{"compound": "Sn3SiO8", "space_group": "Immm", "method": "revPBE", "average electron effective mass [m_e]": 0.17}